rock-salt BaSe (space group Fm-3m, #225) (at 1 GPa) was studied in HSE06@PBE, where its theoretical smallest direct gap equals 2.889 eV. When BaSe (NaCl structure, Fm-3m) at ambient pressure is measured, the smallest direct gap is 3.66 eV (2 K, at X).

NaCl-type LaP (+0.75% uniaxial strain along [001]) was studied in SCAN (remark: doubtful: the gap is so narrow that the bands may be crossed or inverted), where its theoretical smallest direct gap equals 0.360 eV.

alpha-GeTe (space group R3m) (+1.5% biaxial strain in the (0001) plane, other dimensions held) was studied in PBE0@PBE, where its theoretical smallest direct gap equals 1.606 eV.

ordered Si0.5Ge0.5 (space group P-3m1, #164) (+1.2% uniaxial strain along [0001]) was studied in r2SCAN meta-GGA, where its theoretical smallest direct gap equals 0.439 eV.

ScInAlN3 (space group P3m1, #156) (+1% uniaxial strain along [0001]) was studied in GGA-PBEsol, where its theoretical smallest direct gap equals 2.112 eV.

Within optB88-vdW, NaNCO (space group R3m) (+2% biaxial strain in the (0001) plane) is found to have a theoretical smallest direct gap of 4.580 eV.

defect chalcopyrite HgGa2Se4 (space group I-4) was studied in r2SCAN+D3(BJ), where its theoretical smallest direct gap equals 1.480 eV. Measurements on it find a smallest direct gap of 1.95 eV (thiogallate, 300 K, optical).

cubic BAs (-1.5% biaxial strain in the (001) plane) was studied in HSE06 hybrid DFT, where its theoretical smallest direct gap equals 4.079 eV. When unstrained BAs (F-43m) is measured, the smallest direct gap is 4.12 eV (298 K, ellipsometry).